Simulation summary

PrFe4B4 (space group P4_2/n, tetragonal) / r²SCAN / states at the Fermi level: 0.43 per eV per atom
In2AlF5 (space group C2/c, monoclinic) / r²SCAN+rVV10 / bulk modulus: 26 GPa